Relaxed structures from a DFT study of interstitial H near the interface of amorphous Al2O3 on ZnO(11-20)

They can include metastable forms and reference structures, such as a clean host or a free molecule. Learned potentials proposed many of the starting structures, and made any amorphous part.

A periodic cell (Al50HO139Zn64, charge +1), relaxed in r2SCAN:
254
Lattice="11.2082 0 0 0 10.4233 0 0 0 24.4161" pbc="T T T"
Zn 7.532 2.712 0.252
O 3.934 7.174 0.514
O 9.652 1.751 0.59
Zn 3.817 5.176 0.628
O 7.562 10.07 0.595
Zn 9.549 10.217 0.598
O 7.546 4.624 0.691
Zn 1.853 2.633 0.794
O 1.858 4.636 0.766
O 9.462 7.298 0.849
Zn 1.99 7.929 0.783
Zn 7.628 7.952 0.83
O 1.989 9.831 0.793
Zn 3.734 0.091 0.935
O 3.772 2.095 0.85
Zn 9.298 5.268 0.949
O 6.708 2.094 2.186
Zn 6.627 5.207 2.244
Zn 6.717 0.141 2.293
Zn 10.328 2.528 2.256
O 4.719 4.657 2.292
O 6.669 7.203 2.35
Zn 4.816 7.81 2.255
O 4.869 9.799 2.326
O 10.377 9.778 2.346
Zn 1.022 10.41 2.34
O 1.019 1.972 2.383
Zn 4.87 2.693 2.399
O 10.397 4.524 2.374
O 1.114 7.185 2.43
Zn 10.472 7.824 2.44
Zn 1.022 5.234 2.477
Zn 7.595 2.621 3.848
O 3.887 1.963 3.941
O 9.451 1.957 3.925
O 7.57 4.59 3.912
O 3.895 7.202 3.9
O 7.604 9.779 3.871
Zn 3.885 10.403 3.933
Zn 2.011 2.569 3.968
O 2.012 4.546 4.006
Zn 3.859 5.227 3.956
Zn 9.441 5.162 3.994
O 9.473 7.142 3.997
Zn 2.035 7.834 4.022
Zn 7.608 7.795 3.958
O 2.013 9.802 3.971
Zn 9.464 10.404 3.958
O 6.687 1.939 5.501
Zn 10.403 2.551 5.533
Zn 6.669 5.174 5.535
Zn 4.822 7.78 5.542
O 4.822 9.755 5.53
Zn 6.687 10.384 5.489
O 1.063 1.934 5.576
Zn 4.823 2.574 5.556
O 10.412 4.527 5.589
O 4.8 4.551 5.557
Zn 1.065 5.165 5.612
O 1.082 7.141 5.611
O 6.682 7.149 5.58
Zn 10.419 7.763 5.594
O 10.406 9.742 5.572
Zn 1.055 10.383 5.572
Zn 7.634 2.529 7.113
O 7.626 4.501 7.131
O 7.653 9.702 7.078
Zn 3.839 10.366 7.11
O 3.877 1.921 7.163
O 9.493 1.888 7.17
Zn 2.01 2.549 7.172
O 2.012 4.522 7.218
Zn 3.878 5.148 7.185
Zn 9.493 5.123 7.218
O 3.894 7.122 7.165
O 9.498 7.104 7.217
Zn 2.03 7.748 7.216
Zn 7.63 7.727 7.19
O 1.983 9.724 7.185
Zn 9.51 10.334 7.218
Zn 6.649 10.334 8.601
Zn 6.681 5.083 8.735
O 4.81 9.713 8.671
O 1.097 1.89 8.806
O 6.71 1.866 8.757
Zn 4.843 2.502 8.764
Zn 10.426 2.481 8.777
O 4.815 4.476 8.799
O 10.436 4.458 8.829
Zn 1.085 5.119 8.839
O 6.704 7.061 8.825
Zn 4.844 7.745 8.775
Zn 10.454 7.726 8.8
Zn 1.083 10.332 8.817
O 1.11 7.101 8.858
O 10.414 9.702 8.877
O 7.658 9.548 10.189
Zn 2.113 2.535 10.333
O 7.651 4.428 10.312
O 9.495 1.78 10.403
O 3.971 1.891 10.428
Zn 7.633 2.44 10.372
Zn 3.91 5.085 10.426
O 3.943 7.049 10.389
O 9.573 7.024 10.424
Zn 7.685 7.529 10.436
Zn 2.113 7.728 10.406
O 2.082 9.697 10.388
Zn 3.967 10.317 10.379
O 2.023 4.513 10.463
Zn 9.528 5.024 10.476
Zn 9.521 10.226 10.569
H 6.822 9.61 10.745
O 5.338 9.499 11.464
Zn 10.538 2.374 11.92
O 1.216 1.795 11.981
Zn 6.802 5.027 11.993
Zn 4.917 7.702 11.994
O 6.768 1.821 12.121
Zn 4.859 2.459 12.098
O 10.547 4.341 12.071
O 4.908 4.484 12.091
Zn 10.493 7.616 12.051
Zn 1.221 10.216 12.087
Zn 1.154 5.16 12.172
O 6.789 6.999 12.228
O 1.257 7.201 12.223
O 10.52 9.603 12.201
Zn 6.453 10.327 12.727
O 8.059 4.148 13.125
O 9.293 6.535 13.226
O 8.048 9.286 13.186
O 2.774 9.454 13.189
O 2.487 4.232 13.304
O 9.343 1.537 13.421
O 3.604 1.683 13.429
Al 2.062 2.521 13.395
Al 7.804 2.475 13.446
O 3.817 6.801 13.387
Al 2.36 7.787 13.544
Al 9.713 4.838 13.649
Al 4.032 5.038 13.603
Al 7.89 7.555 13.552
Al 9.606 9.97 13.896
Al 3.715 0.12 14.224
O 0.665 2.873 14.374
O 0.252 5.536 14.352
O 5.438 10.196 14.46
O 11.166 0.289 14.6
O 6.842 2.039 14.845
Al 10.451 1.977 14.842
O 9.986 8.39 14.827
O 4.914 4.201 14.869
O 9.563 3.696 15.066
Al 11.175 7.081 15.122
O 1.411 8.144 15.058
O 7.542 7.376 15.312
Al 1.304 4.332 15.379
Al 6.802 0.341 15.458
O 8.557 10.405 15.523
O 2.609 0.295 15.666
O 2.773 5.556 15.678
Al 1.013 9.847 15.707
Al 6.187 3.265 15.959
O 2.457 3.037 16.075
Al 3.798 4.155 16.303
O 6.878 4.906 16.257
O 4.984 7.755 16.331
Al 9.005 7.851 16.256
Al 6.338 6.586 16.417
O 10.165 1.831 16.601
O 10.322 6.703 16.618
Al 9.944 3.585 16.803
O 4.716 2.662 16.921
O 0.314 4.41 16.886
Al 3.187 1.58 16.963
Al 3.449 6.747 16.982
O 6.327 0.113 17.107
Al 9.472 0.212 17.103
O 11.15 9.768 17.203
O 7.317 2.794 17.357
O 4.545 5.38 17.491
O 1.738 6.825 17.723
O 8.746 8.835 17.678
Al 5.027 9.13 17.688
O 3.917 0.07 17.876
Al 7.428 4.635 17.936
Al 0.17 5.932 17.989
O 7.212 6.638 17.997
O 9.193 4.483 18.161
Al 7.038 1.32 18.257
O 3.89 7.885 18.428
O 2.142 1.596 18.488
O 8.684 0.769 18.624
O 2.797 4.164 18.92
Al 7.619 8.132 18.882
Al 11.12 9.048 18.867
Al 1.324 3.078 19.134
Al 4.512 4.544 19.086
O 10.688 7.327 19.124
Al 2.832 0.143 19.25
O 6.27 4.21 19.248
Al 2.364 7.649 19.161
O 6.158 9.128 19.164
O 1.644 9.243 19.319
O 10.863 2.414 19.361
O 0.393 4.775 19.411
Al 9.973 3.98 19.757
O 6.289 1.512 19.932
Al 9.693 1.288 20.101
O 10.396 9.972 20.185
O 8.646 2.805 20.31
Al 6.978 3.172 20.546
O 2.185 6.649 20.507
O 8.171 7.76 20.502
Al 5.745 10.288 20.472
Al 2.336 4.818 20.715
Al 9.809 6.983 20.658
O 3.938 10.316 20.678
O 4.201 4.756 20.827
O 1.753 3.062 20.905
O 9.483 5.256 20.921
O 6.886 4.415 21.826
O 11.045 7.674 21.769
O 6.666 9.676 21.848
O 1.389 0.171 22.02
O 10.144 1.184 21.971
Al 10.883 9.93 21.959
Al 5.296 5.107 22.144
O 5.464 6.868 22.146
Al 7.111 7.808 22.126
Al 1.644 1.975 22.227
Al 1.608 7.117 22.162
O 1.833 5.294 22.396
Al 3.143 10.127 22.359
Al 8.659 4.962 22.526
O 2.937 8.29 22.543
O 3.302 1.589 22.73
O 8.49 6.817 22.787
O 8.787 3.309 23.101
Al 10.115 2.272 23.377
Al 4.582 7.938 23.415
O 10.163 9.242 23.449
O 0.669 2.758 23.519
O 4.631 4.186 23.526
O 6.126 1.59 23.63
O 10.296 5.336 23.608
Al 10.219 7.387 23.568
O 4.523 9.825 23.581
Al 6.366 10.18 23.615
Al 4.555 2.409 23.683
Al 0.837 5.114 23.797
O 6.392 8.263 23.814
O 0.865 7.013 23.926

A periodic cell (Al50HO139Zn64, charge +1), relaxed in r2SCAN:
254
Lattice="11.2082 0 0 0 10.4233 0 0 0 24.4161" pbc="T T T"
Zn 7.517 2.721 0.245
O 3.936 7.18 0.518
O 9.68 1.75 0.592
Zn 3.822 5.18 0.611
O 7.561 10.07 0.589
Zn 9.554 10.219 0.59
O 7.543 4.628 0.703
O 3.778 2.1 0.847
Zn 1.859 2.635 0.791
O 1.863 4.635 0.757
O 9.466 7.295 0.846
Zn 1.983 7.932 0.767
Zn 7.632 7.952 0.818
O 1.992 9.832 0.81
Zn 3.738 0.092 0.925
Zn 9.301 5.263 0.937
O 6.718 2.108 2.191
Zn 6.63 5.236 2.245
Zn 4.82 7.832 2.249
Zn 1.027 0.001 2.349
Zn 6.726 0.153 2.29
Zn 10.341 2.545 2.253
O 4.724 4.676 2.287
O 4.874 9.822 2.334
O 10.379 9.792 2.35
O 1.034 1.989 2.395
Zn 4.878 2.71 2.389
O 10.405 4.542 2.374
O 1.123 7.203 2.437
O 6.678 7.232 2.364
Zn 10.477 7.837 2.429
Zn 1.034 5.251 2.463
Zn 7.612 2.657 3.841
Zn 3.899 0.015 3.942
O 3.905 1.999 3.949
O 9.47 1.993 3.934
O 7.582 4.629 3.916
Zn 3.868 5.26 3.947
O 3.912 7.237 3.913
O 7.612 9.821 3.895
Zn 9.478 0.016 3.957
Zn 2.025 2.599 3.978
O 2.023 4.579 4.006
Zn 9.458 5.198 3.987
O 9.485 7.178 4.006
Zn 7.622 7.838 3.966
Zn 2.045 7.865 4.022
O 2.026 9.835 3.987
Zn 6.707 0.016 5.514
O 6.713 1.998 5.513
Zn 10.432 2.596 5.536
Zn 6.685 5.248 5.522
Zn 4.838 7.838 5.545
Zn 1.075 0.003 5.588
O 1.092 1.979 5.607
Zn 4.843 2.628 5.554
O 4.821 4.609 5.559
O 10.429 4.574 5.589
Zn 1.084 5.207 5.613
O 1.105 7.186 5.63
O 6.706 7.222 5.617
Zn 10.441 7.812 5.593
O 4.841 9.812 5.554
O 10.417 9.792 5.585
Zn 7.68 2.625 7.093
O 7.652 4.598 7.129
Zn 3.876 10.418 7.142
O 3.915 1.974 7.171
O 9.522 1.951 7.184
Zn 2.039 2.59 7.214
O 2.036 4.568 7.221
Zn 3.883 5.226 7.168
Zn 9.528 5.201 7.215
O 3.93 7.201 7.193
O 9.51 7.178 7.224
Zn 2.047 7.8 7.239
Zn 7.652 7.824 7.224
O 2.023 9.777 7.198
O 7.632 9.803 7.159
Zn 9.513 10.396 7.222
Zn 6.636 0.147 8.646
Zn 6.671 5.151 8.691
O 4.858 9.79 8.745
O 6.751 2.084 8.778
Zn 10.484 2.522 8.788
Zn 4.839 2.619 8.768
O 10.467 4.501 8.809
O 4.818 4.593 8.803
Zn 4.871 7.814 8.806
Zn 10.476 7.774 8.815
Zn 1.107 10.388 8.82
O 1.152 1.944 8.867
Zn 1.125 5.152 8.856
O 1.13 7.135 8.871
O 6.76 7.191 8.914
O 10.44 9.753 8.859
H 7.634 8.997 9.987
O 7.681 9.92 10.276
Zn 3.885 10.387 10.345
O 3.983 1.945 10.386
Zn 7.731 2.599 10.389
O 7.659 4.668 10.361
Zn 3.892 5.159 10.437
O 9.605 7.027 10.416
O 3.958 7.133 10.416
O 2.043 9.714 10.394
O 9.579 1.894 10.451
Zn 2.106 2.546 10.495
O 2.031 4.538 10.49
Zn 9.658 4.991 10.504
Zn 2.082 7.751 10.467
Zn 7.699 6.924 10.586
Zn 9.657 10.328 10.571
O 4.92 9.72 11.88
O 6.8 1.828 12.018
Zn 10.669 2.343 12.045
Zn 4.873 2.469 12.065
O 10.558 4.313 12.099
O 4.847 4.489 12.089
Zn 10.469 7.601 12.09
Zn 4.858 7.735 12.06
O 1.333 1.767 12.154
Zn 6.717 4.962 12.15
Zn 1.175 5.088 12.233
O 1.22 7.146 12.237
O 10.541 9.587 12.189
Zn 1.219 10.227 12.151
Zn 6.776 10.215 12.152
O 6.687 6.983 12.297
O 8.047 4.071 13.115
O 9.201 6.461 13.145
O 8.107 9.208 13.1
O 2.682 9.389 13.201
O 9.314 1.49 13.409
O 3.752 1.587 13.385
Al 7.773 2.398 13.428
O 2.453 4.15 13.402
O 3.75 6.77 13.4
Al 4.165 10.303 13.489
Al 3.976 5.016 13.622
Al 7.867 7.531 13.589
Al 2.288 7.746 13.586
Al 9.681 4.799 13.66
Al 2.195 2.368 13.8
Al 9.592 9.912 13.898
O 0.565 2.845 14.363
O 0.198 5.535 14.354
O 5.613 9.966 14.362
O 11.098 0.227 14.607
O 6.791 1.986 14.814
O 9.909 8.285 14.807
Al 10.392 1.916 14.855
O 4.926 4.209 14.851
O 9.517 3.681 15.088
O 1.361 8.113 15.092
Al 11.15 7.059 15.172
Al 1.273 4.327 15.301
O 7.5 7.303 15.322
Al 6.793 0.259 15.385
O 8.55 10.358 15.49
O 2.435 0.374 15.687
O 2.744 5.535 15.691
Al 0.998 9.851 15.72
O 2.52 2.973 15.762
Al 6.168 3.21 15.951
O 6.876 4.846 16.25
Al 3.785 4.138 16.264
O 4.96 7.714 16.314
Al 8.951 7.763 16.279
Al 6.28 6.508 16.43
O 10.128 1.789 16.612
O 10.293 6.64 16.647
Al 9.969 3.549 16.8
Al 3.169 1.493 16.857
O 4.659 2.666 16.919
O 0.361 4.351 16.879
Al 3.435 6.738 16.975
O 6.319 0.072 17.056
Al 9.437 0.153 17.09
O 11.093 9.714 17.205
O 7.283 2.738 17.35
O 4.56 5.372 17.453
Al 5.019 9.113 17.631
O 1.725 6.815 17.723
O 8.694 8.793 17.661
O 3.918 0.048 17.842
Al 7.431 4.569 17.916
Al 0.178 5.904 17.994
O 7.204 6.587 17.988
Al 7.016 1.256 18.231
O 9.197 4.431 18.153
O 2.148 1.606 18.422
O 3.883 7.873 18.414
O 8.664 0.723 18.622
O 2.782 4.163 18.855
Al 7.583 8.09 18.872
Al 11.11 9.032 18.869
Al 4.505 4.509 19.04
Al 1.323 3.056 19.102
O 10.682 7.31 19.128
Al 2.36 7.656 19.149
O 6.139 9.109 19.139
Al 2.827 0.151 19.2
O 6.261 4.176 19.228
O 1.636 9.25 19.304
O 10.862 2.39 19.361
O 0.392 4.753 19.414
Al 9.966 3.951 19.755
O 6.276 1.481 19.913
Al 9.678 1.263 20.085
O 10.386 9.953 20.195
O 8.637 2.779 20.308
Al 5.723 10.262 20.448
Al 6.963 3.138 20.521
O 2.173 6.65 20.493
O 8.149 7.734 20.494
Al 9.795 6.965 20.65
Al 2.316 4.816 20.673
O 3.917 10.313 20.654
O 4.184 4.745 20.782
O 1.773 3.045 20.87
O 9.471 5.234 20.912
O 6.869 4.388 21.806
O 11.029 7.639 21.773
O 6.643 9.66 21.834
O 1.38 0.173 22.028
O 10.136 1.183 21.973
Al 10.877 9.936 21.963
Al 5.278 5.093 22.106
O 5.453 6.853 22.143
Al 7.099 7.792 22.116
Al 1.646 1.979 22.209
Al 1.6 7.102 22.15
Al 3.136 10.122 22.338
O 1.824 5.278 22.369
Al 8.639 4.948 22.51
O 2.928 8.282 22.538
O 3.298 1.586 22.725
O 8.474 6.799 22.785
O 8.774 3.305 23.113
Al 10.114 2.276 23.373
Al 4.575 7.933 23.407
O 10.165 9.23 23.448
O 0.671 2.783 23.5
O 4.62 4.184 23.504
O 6.121 1.585 23.63
O 10.293 5.326 23.6
Al 10.221 7.369 23.557
O 4.515 9.82 23.572
Al 6.36 10.174 23.603
Al 4.551 2.408 23.671
Al 0.836 5.084 23.775
O 6.387 8.258 23.809
O 0.87 6.993 23.922

A periodic cell (Al50HO139Zn64, charge +1), relaxed in r2SCAN:
254
Lattice="11.2082 0 0 0 10.4233 0 0 0 24.4161" pbc="T T T"
Zn 7.516 2.71 0.252
O 3.924 7.171 0.514
O 9.641 1.745 0.586
Zn 3.806 5.171 0.623
O 7.542 10.065 0.6
Zn 9.533 10.212 0.594
O 7.528 4.62 0.699
O 3.76 2.093 0.849
Zn 1.84 2.628 0.787
O 1.845 4.633 0.758
O 9.448 7.295 0.844
Zn 1.976 7.928 0.775
Zn 7.613 7.95 0.829
O 1.978 9.828 0.8
Zn 3.723 0.087 0.937
Zn 9.282 5.263 0.941
O 6.696 2.095 2.19
Zn 10.315 2.533 2.249
Zn 6.613 5.215 2.249
Zn 6.706 0.142 2.304
O 4.705 4.66 2.292
Zn 4.802 7.816 2.253
O 4.855 9.805 2.339
O 10.361 9.781 2.346
Zn 1.008 10.413 2.342
O 1.008 1.976 2.382
Zn 4.858 2.695 2.398
O 10.382 4.53 2.372
O 1.101 7.189 2.427
O 6.656 7.212 2.357
Zn 10.457 7.826 2.434
Zn 1.009 5.237 2.468
Zn 7.583 2.633 3.85
O 3.876 1.974 3.948
O 9.441 1.97 3.922
O 7.555 4.604 3.919
O 3.882 7.213 3.902
O 7.587 9.797 3.901
Zn 3.877 10.414 3.949
Zn 1.999 2.58 3.964
O 1.997 4.558 4.004
Zn 3.845 5.237 3.954
Zn 9.428 5.176 3.989
O 9.458 7.157 3.996
Zn 2.02 7.845 4.017
Zn 7.594 7.813 3.966
O 2.003 9.813 3.977
Zn 9.452 10.417 3.957
O 6.678 1.964 5.507
Zn 10.395 2.572 5.527
Zn 6.657 5.198 5.542
Zn 4.811 7.801 5.536
Zn 6.68 10.408 5.532
O 1.055 1.952 5.578
Zn 4.813 2.592 5.56
O 10.399 4.549 5.589
O 4.787 4.571 5.559
Zn 1.052 5.184 5.609
O 1.067 7.163 5.612
O 6.671 7.174 5.596
Zn 10.402 7.785 5.593
O 4.814 9.775 5.555
O 10.397 9.765 5.577
Zn 1.053 10.4 5.58
Zn 7.617 2.565 7.12
O 7.603 4.541 7.149
O 7.614 9.746 7.148
O 3.879 1.942 7.181
O 9.478 1.924 7.163
Zn 2.011 2.569 7.167
O 2.003 4.543 7.216
Zn 3.866 5.172 7.183
Zn 9.474 5.153 7.214
O 9.474 7.132 7.213
O 3.877 7.151 7.164
Zn 2.009 7.781 7.213
Zn 7.611 7.77 7.207
O 2.004 9.757 7.195
Zn 3.874 10.385 7.153
Zn 9.477 10.37 7.207
O 1.091 1.923 8.8
O 6.702 1.909 8.763
Zn 10.418 2.523 8.766
Zn 4.853 2.559 8.765
O 4.813 4.531 8.804
O 10.418 4.499 8.829
Zn 1.067 5.149 8.83
Zn 6.681 5.164 8.755
O 1.09 7.128 8.849
Zn 10.43 7.749 8.799
Zn 4.812 7.752 8.766
O 4.822 9.746 8.769
O 10.392 9.723 8.848
Zn 1.032 10.367 8.785
Zn 6.723 10.36 8.771
O 6.692 7.145 8.869
Zn 3.748 0.028 10.297
Zn 7.657 2.503 10.349
Zn 2.065 2.596 10.342
O 7.639 4.48 10.317
O 9.506 1.818 10.386
O 3.941 1.963 10.426
Zn 3.892 5.098 10.437
O 3.921 7.074 10.403
O 9.54 7.071 10.425
Zn 2.075 7.732 10.416
O 1.977 9.701 10.381
O 7.622 9.695 10.408
O 1.998 4.561 10.466
Zn 9.512 5.077 10.48
Zn 7.684 7.722 10.462
Zn 9.506 10.247 10.542
H 5.594 9.31 10.657
O 5.112 9.497 11.481
Zn 10.522 2.388 11.922
O 1.201 1.804 11.976
Zn 6.791 5.058 11.995
O 6.766 1.846 12.067
Zn 4.857 2.466 12.123
O 10.52 4.355 12.071
O 4.89 4.506 12.104
Zn 4.857 7.605 12.063
Zn 10.455 7.63 12.065
Zn 1.175 10.226 12.116
Zn 1.124 5.168 12.194
O 6.737 7.039 12.245
O 1.223 7.207 12.226
O 10.498 9.611 12.207
Zn 6.772 10.284 12.247
O 8.026 4.147 13.131
O 9.25 6.525 13.215
O 8.058 9.259 13.228
O 2.747 9.45 13.167
O 2.461 4.217 13.299
O 9.324 1.54 13.41
O 3.591 1.673 13.409
Al 2.047 2.504 13.404
Al 7.777 2.469 13.432
O 3.757 6.781 13.429
Al 2.318 7.795 13.547
Al 3.996 5.019 13.628
Al 7.856 7.543 13.573
Al 9.681 4.836 13.651
Al 9.61 9.949 13.912
Al 3.748 0.096 14.183
O 5.45 10.135 14.328
O 0.641 2.866 14.37
O 0.238 5.534 14.356
O 11.165 0.285 14.594
O 6.814 2.012 14.818
Al 10.425 1.971 14.835
O 9.989 8.366 14.837
O 4.895 4.175 14.871
O 9.547 3.695 15.068
Al 11.18 7.071 15.148
O 1.407 8.142 15.074
Al 6.777 0.272 15.344
O 7.532 7.353 15.328
Al 1.288 4.314 15.379
O 8.557 10.397 15.505
O 2.624 0.279 15.642
O 2.759 5.531 15.676
Al 1.019 9.852 15.706
Al 6.175 3.231 15.947
O 2.448 3.014 16.055
Al 3.784 4.134 16.311
O 6.859 4.881 16.251
O 4.969 7.729 16.311
Al 8.998 7.825 16.262
Al 6.32 6.559 16.422
O 10.155 1.82 16.593
O 10.315 6.679 16.631
Al 9.934 3.572 16.802
Al 3.183 1.557 16.945
O 4.703 2.646 16.926
O 0.308 4.39 16.893
O 6.31 0.074 17.024
Al 3.439 6.735 16.971
Al 9.457 0.2 17.086
O 11.144 9.762 17.196
O 7.303 2.769 17.342
O 4.534 5.37 17.487
Al 5.023 9.126 17.649
O 1.73 6.809 17.718
O 8.744 8.819 17.674
O 3.917 0.064 17.872
Al 7.413 4.603 17.925
Al 0.165 5.917 17.996
O 7.199 6.62 17.997
Al 7.007 1.275 18.207
O 9.179 4.463 18.16
O 3.88 7.886 18.407
O 2.127 1.576 18.468
O 8.66 0.752 18.605
O 2.782 4.145 18.901
Al 7.606 8.119 18.871
Al 11.106 9.038 18.858
Al 1.312 3.056 19.121
Al 4.496 4.526 19.078
O 10.681 7.316 19.124
Al 2.359 7.643 19.15
O 6.154 9.133 19.134
Al 2.824 0.131 19.238
O 6.253 4.19 19.236
O 10.847 2.401 19.348
O 1.633 9.233 19.31
O 0.386 4.761 19.419
Al 9.959 3.965 19.755
O 6.274 1.492 19.899
Al 9.672 1.274 20.085
O 10.38 9.962 20.177
O 8.633 2.79 20.308
Al 6.961 3.147 20.524
O 2.176 6.644 20.497
O 8.154 7.753 20.495
Al 5.731 10.276 20.454
Al 2.308 4.807 20.696
Al 9.794 6.974 20.652
O 3.925 10.304 20.671
O 4.178 4.746 20.815
O 1.743 3.043 20.892
O 9.468 5.246 20.913
O 6.867 4.393 21.81
O 11.029 7.665 21.765
O 6.644 9.667 21.838
O 1.375 0.159 22.018
O 10.129 1.176 21.964
Al 10.868 9.923 21.953
Al 5.28 5.093 22.13
O 5.452 6.854 22.144
Al 7.096 7.798 22.119
Al 1.631 1.964 22.22
Al 1.595 7.109 22.151
O 1.808 5.284 22.38
Al 3.132 10.117 22.353
Al 8.64 4.951 22.513
O 2.926 8.279 22.538
O 3.289 1.579 22.727
O 8.474 6.805 22.779
O 8.773 3.305 23.105
Al 10.1 2.264 23.37
Al 4.57 7.929 23.411
O 10.145 9.235 23.443
O 0.656 2.749 23.512
O 4.615 4.179 23.519
O 6.113 1.583 23.628
O 10.282 5.332 23.604
Al 10.205 7.378 23.562
O 4.508 9.816 23.582
Al 6.351 10.173 23.611
Al 4.541 2.402 23.679
Al 0.824 5.11 23.789
O 6.383 8.257 23.808
O 0.855 7.007 23.919
